Calculated properties

Crystal  Space group  Method  Modulus of elasticity in shear [GPa]  Elastic modulus [GPa]
AlC4Ti6  Cmcm, no. 63  DFT-r2SCAN  137  332
BaPdSe4Sn  I4/mcm, no. 140  DFT-r2SCAN  11  29
Ga3Ni4Si  R3, no. 146  DFT-r2SCAN  81  210
NaS3W  P-1, no. 2  r2SCAN+rVV10  14  37
InBAs2  I-42d  r2SCAN+rVV10  57  142
HfN8Y7  Fm-3m, no. 225  DFT-r2SCAN  138  332
GaRu3  P6_3/mmc, no. 194  DFT-r2SCAN  30  88
Ba2Nb4O7  P4/mmm, no. 123  DFT-r2SCAN  89  227
Ti9Ta3Sn3C8As3  Pm  DFT-PBEsol  51  135
SbSc3Te  Pnma, no. 62  DFT-PBEsol  34  89
Y3BO6 (yttrium oxyborate)  Pnma, no. 62  DFT-r2SCAN  60  158
InN12Si6Ta3  P-62m, no. 189  r2SCAN+rVV10  53  139